P-3m1 NiTe2(0001) on F-43m CdS(110) / r2SCAN+rVV10 (remark: this method failed a lab check: work of separation) / work of separation 0.32 J/m²
Fm-3m Cu(100) on Im-3m Ra(100) / r2SCAN+rVV10 / work of separation 1.25 J/m² / shortest distance across 2.97 Å / contact potential 2.18 eV
R-3m Bi(01-12) on 4H SiC(11-20) / r2SCAN+rVV10 (remark: this method failed a lab check: work of separation) / work of separation 1.20 J/m²
film of VIr3(100) (Pm-3m) on YSe(100) (Fm-3m) / r2SCAN+rVV10 / work of separation 2.68 J/m² / shortest distance across 2.81 Å / contact potential 2.61 eV